Computed values

| Compound | Case | Theory | Remark | Result |
|---|---|---|---|---|
| α-quartz silicon dioxide | complex formed by substitutional boron on the silicon site and substitutional sulfur on the oxygen site, charge 0, spin 1/2, about C1 symmetry, nucleus: S with 1 Si at 2.09 Å, part of the defect and with the most spin | HSE06 hybrid DFT | - | ³³S NQCC -42.5 MHz; quadrupole asymmetry parameter 0.77; net spin within the atom's Voronoi cell 0.870 electrons; atomic s spin population ρ_s (PAW sphere) 0.015 electrons; integrated p spin density inside the atomic PAW sphere 0.517 electrons; d contribution to the site's PAW-sphere spin magnetisation 0.002 electrons |
| SiHI2 adsorbate on the Si termination of NiSi2(111) with an existing PF3 adlayer (1.7 PF3 nm⁻²) | A = 1.15 nm² | optB88-vdW//rev-vdW-DF2 | the same calculation in rev-vdW-DF2 missed its lab check on clean surfaces; an adsorbed state may be short-lived | formation energy taking HI(g), SiH4(g) and H2(g) as reference states -2.81 eV; adsorption energy difference from the bare surface (positive if weaker) -0.23 eV |
| gas-phase dissociation AsMe2(OiPr) → AsMe2 + OiPr | - | CCSD(T)//ωB97X-D3(BJ) | not checked against measurements | BDE at 0 K 3.24 eV |
| bare (110) face of InP | C atom (bonded to 3 F and C; one of 2 alike) of intact adsorbed hexafluoroacetylacetone (enol), 0.68 nm⁻² coverage | r2SCAN ΔSCF on r2SCAN+rVV10 geometries | not checked against measurements | initial-state part of the C 1s shift (relative to C bonded to 3 F and C in gaseous Hhfac, a mean over 2 such atoms) -0.69 eV |